Computed values

hafnium tantalum niobium nitride HfTa2Nb4N7 in Cm, (001) in-plane biaxial strain of +0.5%
functional: PET-MAD-S 1.6 (machine-learned potential)
ΔE vs. the undeformed cell: 0.785 meV atom⁻¹
mean in-plane stress σ_∥ (positive = tensile): 2.281 GPa

TaCo6Ge6 in P6/mmm
functional: DFT (LDA)
remark: doubtful: it includes the strain energy of another functional's geometry
heat of formation: -0.3 eV per atom

Ti3GeO8 in Pm
functional: DFT-PBEsol
remark: doubtful
directionally averaged hole effective mass (harmonic mean): 3.462 m0

ordered Hf0.5Zr0.5 in Cmmm, under 1.5 GPa
functional: DFT-PBE
density of states within about 0.2 eV of the Fermi energy: 1.606 states/eV per atom
Fermi velocity averaged over the Fermi surface: 3.580 10⁵ m/s

ordered Sn0.2Si0.3Ge0.5 in R3m, +0.75% strain applied along the [0001] axis
functional: DFT-PBE
strain averaged over the two transverse directions: -0.129 %

lanthanum scandium oxide La5ScO9 in R3
functional: DFT-PBEsol
remark: doubtful
directionally averaged hole effective mass (harmonic mean): 6.189 m0

CuH4VO4 in P-1
functional: rVV10
modulus of rigidity (Hill average): 12.02 GPa
E_Hill: 32.40 GPa
Hill-averaged Poisson ratio: 0.348

titanium tantalum palladium silicide Ti2TaPd3Si3 in Amm2
functional: DFT (LDA)
density of states within about 0.2 eV of the Fermi energy: 0.498 states/eV per atom